ZnSbAsO in P4/nmm, at 3 GPa / DFT-r2SCAN / D(E) averaged from about 0.2 eV below to about 0.2 eV above E_F 0.113 states/eV per atom
NbWS2Se2 in P-6m2, +3% biaxial strain in the (0001) plane / GFN1-xTB (tight binding) / D(E) averaged from about 0.2 eV below to about 0.2 eV above E_F 0.801 states/eV per atom / energy relative to the unstrained structure 13.05 meV atom⁻¹ / mean biaxial stress (tension positive) 4.025 GPa
Cu2AuIn in F-43m / PBEsol+D3(BJ) / D(E) averaged from about 0.2 eV below to about 0.2 eV above E_F 0.257 states/eV per atom / average electron speed at the Fermi level 13.01 10⁵ m/s
Ga3PSb2 in P3m1 / PBEsol+D3(BJ) / D(E) averaged from about 0.2 eV below to about 0.2 eV above E_F 0.046 states/eV per atom
KCuVN2 in P-4m2, +2% uniaxial strain along [110], other dimensions held / DFT-PBE / D(E) averaged from about 0.2 eV below to about 0.2 eV above E_F 0.343 states/eV per atom / spin polarization P close to the Fermi level 73.36 % / maximum site-projected spin moment 0.964 Bohr magnetons
GeGa2Se2Te2 in I-4m2, on the lattice of GeSc2Se2Te2 / DFT-r2SCAN / D(E) averaged from about 0.2 eV below to about 0.2 eV above E_F 0.426 states/eV per atom
InAlNAs in R3m / WC / D(E) averaged from about 0.2 eV below to about 0.2 eV above E_F 0.097 states/eV per atom
B2 NiMn in Pm-3m / revPBE / D(E) averaged from about 0.2 eV below to about 0.2 eV above E_F 0.752 states/eV per atom / average electron speed at the Fermi level 3.484 10⁵ m/s / spin polarization P close to the Fermi level -64.95 % / maximum site-projected spin moment 3.422 Bohr magnetons
CrPtTe4 in P2/m / DFT-PBE / D(E) averaged from about 0.2 eV below to about 0.2 eV above E_F 0.366 states/eV per atom / spin polarization P close to the Fermi level 12.92 % / maximum site-projected spin moment 3.357 Bohr magnetons
Fe2Pt3Ni3 in Cmmm, at 15 GPa / DFT-PBE / D(E) averaged from about 0.2 eV below to about 0.2 eV above E_F 0.831 states/eV per atom / spin polarization P close to the Fermi level -54.04 % / maximum site-projected spin moment 3.019 Bohr magnetons
Mo2Ru3 in P-3m1, at 5 GPa / DFT-r2SCAN / D(E) averaged from about 0.2 eV below to about 0.2 eV above E_F 0.930 states/eV per atom
Bi2Sb2As3Br3 in Cm / PBE+D3(BJ) / D(E) averaged from about 0.2 eV below to about 0.2 eV above E_F 0.264 states/eV per atom
WAs2 in I4/mmm / PBE+D3(BJ) (remark: doubtful: it relaxed to a cell whose proportions differ from the given one's by over 8%) / D(E) averaged from about 0.2 eV below to about 0.2 eV above E_F 0.613 states/eV per atom / average electron speed at the Fermi level 5.390 10⁵ m/s / c11 193.3 GPa / c12 71.30 GPa / c13 88.53 GPa / c33 78.18 GPa
TiNiSi2 in P4/mmm / DFT-PBE / D(E) averaged from about 0.2 eV below to about 0.2 eV above E_F 0.479 states/eV per atom / average electron speed at the Fermi level 4.217 10⁵ m/s
Ru2Ni2CuAl5 in P2/m / DFT-PBE / D(E) averaged from about 0.2 eV below to about 0.2 eV above E_F 0.350 states/eV per atom
B2 ZrRu, +2.4% biaxial strain in the (001) plane, other dimensions held / DFT-PBE / D(E) averaged from about 0.2 eV below to about 0.2 eV above E_F 0.346 states/eV per atom / average electron speed at the Fermi level 5.872 10⁵ m/s / energy relative to the unstrained structure 27.42 meV atom⁻¹ / mean biaxial stress (tension positive) 9.819 GPa
LaCrO2S in P4/mmm, on the lattice of LaTiO2S / RPBE / D(E) averaged from about 0.2 eV below to about 0.2 eV above E_F 0.446 states/eV per atom / spin polarization P close to the Fermi level 91.19 % / maximum site-projected spin moment 2.725 Bohr magnetons
ordered Ba0.25Sr0.75 in Fm-3m / DFT-PBEsol / D(E) averaged from about 0.2 eV below to about 0.2 eV above E_F 1.367 states/eV per atom / average electron speed at the Fermi level 2.319 10⁵ m/s / polycrystalline shear modulus in the Voigt-Reuss-Hill approximation 6.22 GPa / Hill Young's modulus E_H 15.85 GPa / c11 14.26 GPa / c12 10.38 GPa
MnFeCo3Pd3 in P4mm, -0.8% biaxial strain in the (001) plane / RPBE / D(E) averaged from about 0.2 eV below to about 0.2 eV above E_F 0.957 states/eV per atom / spin polarization P close to the Fermi level -63.20 % / maximum site-projected spin moment 3.735 Bohr magnetons
TaIr3 in Pm-3m, on the lattice of ZrIr3 / DFT (LDA) / D(E) averaged from about 0.2 eV below to about 0.2 eV above E_F 0.405 states/eV per atom / average electron speed at the Fermi level 5.655 10⁵ m/s
CoTi in Pm-3m / r2SCAN+rVV10 / D(E) averaged from about 0.2 eV below to about 0.2 eV above E_F 0.605 states/eV per atom / average electron speed at the Fermi level 4.339 10⁵ m/s / spin polarization P close to the Fermi level 65.95 % / maximum site-projected spin moment 1.297 Bohr magnetons
CuBr2 in C2/m, +1.6% biaxial strain in the (001) plane, other dimensions held / GFN1-xTB (tight binding) (remark: doubtful: it relaxed to a cell whose proportions differ from the given one's by over 8%) / D(E) averaged from about 0.2 eV below to about 0.2 eV above E_F 1.144 states/eV per atom / average electron speed at the Fermi level 1.694 10⁵ m/s / energy relative to the unstrained structure 4.233 meV atom⁻¹ / mean biaxial stress (tension positive) 1.373 GPa
Fe3PtNi2 in P4/mmm, on the lattice of Fe3PtPd2 / DFT-PBEsol / D(E) averaged from about 0.2 eV below to about 0.2 eV above E_F 0.834 states/eV per atom / spin polarization P close to the Fermi level -56.68 % / maximum site-projected spin moment 2.900 Bohr magnetons
Fe2Si in P63/mmc, at 6 GPa / revTPSS / D(E) averaged from about 0.2 eV below to about 0.2 eV above E_F 0.826 states/eV per atom / spin polarization P close to the Fermi level -44.61 % / maximum site-projected spin moment 2.081 Bohr magnetons
PtNiGeSi in P21/m, -2.25% biaxial strain in the (100) plane / PW91 / D(E) averaged from about 0.2 eV below to about 0.2 eV above E_F 0.320 states/eV per atom
W2AuAl5 in P4/mmm, at 5 GPa / DFT (LDA) / D(E) averaged from about 0.2 eV below to about 0.2 eV above E_F 0.213 states/eV per atom
TiAs in Fm-3m / WC / D(E) averaged from about 0.2 eV below to about 0.2 eV above E_F 0.745 states/eV per atom / average electron speed at the Fermi level 4.508 10⁵ m/s
MoZrS4, sheet / revPBE (remark: doubtful) / D(E) averaged from about 0.2 eV below to about 0.2 eV above E_F 0.576 states/eV per atom
CuSb2GaS5 in P3m1 / r2SCAN+D3(BJ) / D(E) averaged from about 0.2 eV below to about 0.2 eV above E_F 0.168 states/eV per atom
CaCu5-type LaNi5, -0.5% biaxial strain in the (0001) plane / DFT-PBEsol / D(E) averaged from about 0.2 eV below to about 0.2 eV above E_F 1.001 states/eV per atom / spin polarization P close to the Fermi level -25.84 % / maximum site-projected spin moment 0.307 Bohr magnetons / energy relative to the unstrained structure 0.630 meV atom⁻¹ / mean biaxial stress (tension positive) -1.387 GPa
SnSi2CGe2 in Cm, +1.2% biaxial strain in the (001) plane / DFT-PBE (remark: doubtful) / D(E) averaged from about 0.2 eV below to about 0.2 eV above E_F 0.156 states/eV per atom
Ag2CdTl in Pmm2 / DFT-PBEsol / D(E) averaged from about 0.2 eV below to about 0.2 eV above E_F 0.306 states/eV per atom / average electron speed at the Fermi level 10.00 10⁵ m/s